## CuHMgO5V (No. 19), temperature: 300
r²SCAN results
four-phonon scattering rate of heat-carrying phonons normalized to their total rate at 300 K (Boltzmann equation, r2SCAN functional): 13.4 %
phonon MFP at 50% of cumulative κ_L at 300 K from the Boltzmann transport equation with r2SCAN: 6.9 nm

## Pd4Ag3H3 (R-3m)
r2SCAN+rVV10 results
average volume per atom: 12 Å^3/atom

## Ba3C6F2N (No. 160)
r²SCAN results
total magnetic moment per atom: 0.0 Bohr magnetons per atom

## Fe4O7Sr (No. 149)
HSE06 results
theoretical E_g^dir: 3.28 eV

## MoV2 (No. 164)
r²SCAN results
intrinsic resistivity at 300 K: 17 μΩ·cm

## CsLaTe2(10-14) surface (No. 166)
r2SCAN+rVV10 results
surface energy γ: 0.3 J m-2

## SrPb2Zn3W2O12 (I41/acd)
r2SCAN+U results
average volume per atom: 13 Å^3/atom

## luzonite-type In0.25Ga0.75N
r2SCAN, from the elastic constants results
longitudinal sound velocity v_l (polycrystalline average): 6.86 km s⁻¹
S-wave velocity V_S of the polycrystalline aggregate: 3.80 km s⁻¹
Θ_D (elastic): 537 K

## Ga2GeTe (Pmc21)
r2SCAN+rVV10 results
total magnetic moment per atom: 0.0 Bohr magnetons per atom

## epsilon-NTi2
PBEsol results
volumetric mass density: 5.05 g/cm³
energy above the convex hull of competing phases: -63 meV per atom
D(E_F): 0.48 per eV per atom
observed: density = 4.913 g/cm³ (X-ray density)

## GeMgP2 (No. 115), temperature: 300
Boltzmann equation in r2SCAN results
r²SCAN-calculated mean κ_ph at 300 K: 30.7 W/m-K
lowest principal lattice thermal conductivity at 300 K from the phonon Boltzmann equation with r2SCAN force constants: 22.56 W/m-K
κ_ph anisotropy ratio (max/min, 300 K, r2SCAN-BTE): 1.54
average relative linewidth ⟨Γ/ω⟩ at 300 K from the r2SCAN phonon Boltzmann equation: 0.67 %
fraction of the phonon thermal conductivity carried by interband tunneling at 300 K (r2SCAN BTE): 0.24 %

## AgAuNiO4 (No. 10)
r²SCAN results
theoretical VBM–CBM gap: 0.1 eV

## AlTi3N2 (P63/mmc)
r²SCAN results
G: 137 GPa
Young's modulus of elasticity: 332 GPa

## Ni2SnTi2(212) surface (No. 136), non-spin-polarized
r²SCAN results
work function Φ: 4.2 eV

## AgAuI2 (No. 9)
r²SCAN results
theoretical VBM–CBM gap: 2.2 eV

## Li3CrO4 (P2/c)
r2SCAN+U results
total magnetic moment per atom: 0.1 Bohr magnetons per atom

## Se6ThZr (No. 6)
r2SCAN+rVV10 results
G: 18 GPa
Young's modulus of elasticity: 46 GPa

## chalcopyrite GeMgSb2
a fit to the RPA's screening (on r2SCAN's bands) results
inverse screening length: 1.10 Å⁻¹

## tetragonal zircon BiVO4 (I41/amd), (301) surface
r²SCAN results
surface energy γ: 0.5 J m-2

## AgAl4Ga (No. 63)
r²SCAN results
spectral width of the hyperbolic region: 0.00 eV
chroma in the L*a*b* color space: 0.0
L* colour parameter: 95
red–green coordinate a*: 0.00
CIE b*: 0.0
plasma energy (minimum over polarisation directions): 6.82 eV

## Al4Ga4OsRu3 (No. 153)
r²SCAN results
total magnetic moment per atom: 0.0 Bohr magnetons per atom

## LaNbO4 (No. 13)
r²SCAN results
formation energy per atom: -3.4 eV/atom

## GaI7S (No. 7)
HSEsol results
theoretical E_g^dir: 2.46 eV
theoretical electronic band gap E_g with SOC included: 2.26 eV
volumetric mass density: 4.29 g/cm³
energy above the convex hull of competing phases: 24 meV per atom

## Li2MgHfNb2W3O18 (P3)
HSE06 results
theoretical electronic band gap E_g with SOC included: 4.49 eV
volumetric mass density: 6.42 g/cm³
energy above the convex hull of competing phases: 48 meV per atom